Computed values

compound & space group & theory & result & measured \\
\hline
trigonal Mn2Pr4As5 & #164 & r2SCAN meta-GGA & occupied As 4p band center relative to the Fermi level -2.84 eV & - \\
tetragonal MnGeON & #129 & r2SCAN+rVV10 & avg. Bader charge (Mn) 1.41 e; avg. Bader charge (Ge) 1.31 e; avg. Bader charge (O) -1.29 e; avg. Bader charge (N) -1.43 e & - \\
orthorhombic InFeBa2O5 & #74 & r2SCAN+U & second-order elastic constant C11 195 GPa; second-order elastic constant C12 61.7 GPa; second-order elastic constant C13 66.6 GPa; second-order elastic constant C22 156 GPa; second-order elastic constant C23 85.9 GPa; second-order elastic constant C33 196 GPa & - \\
NaFe2(SO3)2(OH)·H2O & P-1 & r2SCAN+U+rVV10 & density ρ 3.06 g/cm^3 & - \\
tetragonal GaIn4Ag3Sr2 & #115 & r2SCAN meta-GGA & width of the energy range where the principal components of Re ε differ in sign 0.00 eV; average interband ε₂ between 800 and 2500 nm 35 & - \\
rhombohedral ZnLaGeBr & #166 & r2SCAN+rVV10 & valence-band separation Ev1 − Ev2 0.00 eV & - \\
thortveitite-type In2Ge2O7 & C2/m & GW (G0W0@r2SCAN) & calculated smallest valence-to-conduction band separation at the same k-point 4.53 eV; QP renormalization factor Z_VBM 0.77; Z_CBM 0.84; calculated fundamental gap including spin–orbit effects 4.53 eV; calculated Eg^dir (with SOC) 4.53 eV & band gap = 4.43 eV \\
monoclinic HfNpS4 & #12 & r2SCAN+rVV10 shifted to the HSE06 gap & refractive index n at 589 nm for polarisation normal to (100) 2.48; refractive index nb at 589 nm 2.86; nc(589 nm) 2.96 & - \\